First-principles data

WC predicts that ZrGeO4 (zirconium germanate) [P-4m2] (remark: doubtful: it includes the strain energy of another functional's geometry) has a formation energy of -2.37 eV atom⁻¹.
PBEsol predicts that MgZn2Se3 [Imm2] has a formation energy of -0.84 eV atom⁻¹.
PBE gives SiGe [C2/c] a formation energy of 0.01 eV atom⁻¹.
r2SCAN+D3(BJ) predicts that SrGa4 [I4/mmm] (remark: doubtful: it includes the strain energy of another functional's geometry) has a formation energy of -0.49 eV atom⁻¹.
r²SCAN predicts that Pb2SnTiO6 [P4mm] (remark: doubtful: it includes the strain energy of another functional's geometry) has a formation energy of -2.05 eV atom⁻¹.
PBE gives AgAuO [Cmme] (remark: doubtful: it includes the strain energy of another functional's geometry) a formation energy of 0.02 eV atom⁻¹.
r²SCAN predicts that Sr2TiNbO6 [P4/mmm] has a formation energy of -3.29 eV atom⁻¹.
r²SCAN predicts that TiZr2TaSe8 [C2/m] (remark: doubtful: it includes the strain energy of another functional's geometry) has a formation energy of -1.29 eV atom⁻¹.
PET-OMat-S (machine-learned potential) gives W3Mo5N8 [Pm] a formation energy of -0.40 eV atom⁻¹.
PBEsol predicts that LaGa2N3 [P-3m1] has a formation energy of -0.33 eV atom⁻¹.
PBEsol predicts that Lu2GaAlO6 [Cm] has a formation energy of -2.93 eV atom⁻¹.
MACE-MPA-0 (machine-learned potential) gives Ba4Se3S5 [P1] a formation energy of -1.39 eV atom⁻¹.